With PBEsol, we obtain for HfZrCl8 (space group P2) (remark: doubtful: it includes the strain energy of another functional's geometry) a ΔHf of -1.9 eV per atom. Calculations on monoclinic AlGaSe8V2 (space group C2) with PET-MAD-S 1.6 (machine-learned potential) yield a ΔHf of -0.6 eV per atom.